At the a mean-field microkinetic model on RPBE//rev-vdW-DF2 (worse than guessing on published processes) level, thermal ALD of Mo on Mo(110) from MoBr4, then (CH3)3CNH2 (doses: 10 Pa for 2 s then 100 Pa for 10 s, with 5 s purges) (remark: this model missed its lab check; etching; that may be false, as this functional puts deposition too far uphill; etching may be this functional's error) shows a net Mo growth per cycle at 400 °C of -1.0 atoms/nm².